AlInN2 (P3m1, trigonal), +0.5% isotropic strain within the (0001) plane
functional: GW (G₀W₀@PBEsol)
calculated band gap Eg: 1.95 eV
experimental value: Al0.5In0.5N (alloy, wurtzite, P63mc): optical gap 2.56 eV (film, sputtered on sapphire, degenerate n-type 10^20-10^21 cm-3, Burstein-Moss shifted)

Sc2YN3 (P4/mmm, tetragonal)
functional: PBEsol
remark: without LO-TO splitting
highest-frequency Γ mode without LO–TO splitting: 612 cm^-1

Al5Mg2 (I4/mmm, tetragonal), +1.2% axial strain in the [110] direction
functional: MEAM (force field)
V/N: 18.4 Å³ per atom

NiPSe3 (R3, rhombohedral), +1.5% isotropic strain within the (0001) plane
functional: r2SCAN+rVV10
harmonic average of the effective mass of holes over crystal directions: 1.250 m0
largest on-site spin moment: 1.305 Bohr magnetons
strain energy per atom: 4.538 meV atom⁻¹
average in-plane stress (tensile positive): 2.282 GPa